Computed values

According to r²SCAN, Mn2Pd3S6 (R-3m) has a rigidity modulus of 19 GPa.
At the r²SCAN level, the V-Co-Al compound VCo8Al7 (No. 221) shows a ΔH_f of -0.50 eV atom⁻¹.
At the r²SCAN+rVV10 level, LaNbF7 (P21/c) shows a ΔH_f of -3.81 eV atom⁻¹.
According to r²SCAN+rVV10, Nb2VTe4 (P21/m) has a V/N of 25.9 Å^3/atom.